Calculated properties

Compound  Space group  Case  Theory  Electron affinity [eV]  experiment
ZnMg₄O₅ (110) surface  I4/mmm  4.2 Å thick film  DFT-PBEsol  2.46  -
hexagonal-diamond Ge (112̄0) surface  P6₃/mmc  slab thickness 8.0 Å, H-passivated  DFT (LDA)  3.45  -
Nb₂AsP (010) surface  Imm2  3.4 Å thick film  optB88-vdW  5.06  -
RbF  Fm-3m  (001) surface, 5.5 Å film  LAK  0.43  -
Te₂Se (100) surface  C2  14.4 Å thick film  DFT-r2SCAN  4.15  -
IrSbS (100) surface  Pmn2₁  3.8 Å thick film  DFT-PBE  4.36  -
ScPO₄ (100) surface  I4̄  11.4 Å thick film  PBE0  2.93  -
galena (PbS)  Fm-3m  (110) surface, 8.5 Å film  PW91  3.31  PbS (Fm-3m): electron affinity 4.6 eV (300 K)